At the PBEsol level, CoAuIn(11-20) in P3m1, no. 156 (4.4 Å thin film) shows an E_surf of 0.84 J/m2.
At the PBEsol level, the (10-11) surface of Fe7Pt6 in R-3m (12.2 Å film) shows an E_surf of 2.24 J/m2.
At the SOGGA11 level, the neutral yttrium vacancy (next to 2 Pt and 14 Zn) in Y3Pt2Zn9 in C2/m, no. 12 (relative to the pure elements, supercell of 28 atoms) (remark: doubtful: it includes the strain energy of another functional's geometry) shows an E_f of 2.91 eV.
According to PBE0, a neutral yttrium self-interstitial in Mg3Y2Si3N8 in Pm, no. 6 (32-atom supercell) has a theoretical HOMO-LUMO energy gap ΔEHL of 1.723 eV, a total spin moment per cell of 1 μB and a highest spin magnetic moment among all atomic sites of 0.095 μB.
According to HSE06, V substituting for W in WAlO4 in C2/m (1 in 6) has a theoretical width of the largest electronic gap close to EF of 2.357 eV, a theoretical HOMO-LUMO energy gap ΔEHL of 2.357 eV, a total spin moment per cell of 1 μB and a highest spin magnetic moment among all atomic sites of 0.836 μB.
According to HLE17, ruthenium at the calcium position in tetragonal CaWO4 (10% Ru doping) has a total spin moment per cell of 4 μB and a highest spin magnetic moment among all atomic sites of 3.456 μB.
At the r²SCAN level, Y substituting for Sr in SrLa2Ag in P4mm (1 in 8) shows a lattice parameter a of 3.812 angstrom, a c-axis lattice parameter of 9.519 angstrom, a mean distance between the dopant and its 13 nearest neighbours of 3.688 angstrom and a relative variation of the volume per atom of -1.823 %.
According to r²SCAN, the (100) surface of Cs2CdGeTe4 in I-42m (9.0 Å film) has an IP of 5.34 eV.
At the r2SCAN-L level, neutral interstitial hydrogen in Mg2TaPd9 in P4/mmm, no. 123 (relative to the pure elements, supercell of 24 atoms) (remark: doubtful: it includes the strain energy of another functional's geometry) shows an E_f of -0.45 eV.
At the PBEsol level, copper at the platinum position in cubic Laves phase YbPt2 (sublattice concentration 1/16) shows a substitutional energy of 0.78 eV.
According to rVV10, the neutral tellurium vacancy (next to 3 Ga) in Ga2AlTe3 in C2/m, no. 12 (relative to the pure elements, supercell of 36 atoms) has an E_f of 2.18 eV.
According to PBEsol, a neutral P vacancy (next to 4 Co and 2 Ni) in Co3NiP4 in Pm (32-atom cell, from the pure elements) has an E_f of 0.94 eV.
According to HSE06, an atomically thin sheet of At2Br (remark: doubtful: the cell may not be fully relaxed) has an electron affinity χ of 4.44 eV.
At the PBEsol level, Al substituting for Ti in Ag2Cu2TiS4 in I-42m (1 in 4) (remark: doubtful) shows a substitutional energy of 2.58 eV.
At the PET-OMat-S (machine-learned potential) level, MgRhNiIn(110) in F-43m, no. 216 (4.4 Å thin film) shows an E_surf of 1.12 J/m2.
At the GAM level, YCuAs2(100) in I4/mmm, no. 139 (3.9 Å thin film) (remark: doubtful: it includes the strain energy of another functional's geometry) shows an E_surf of 0.71 J/m2.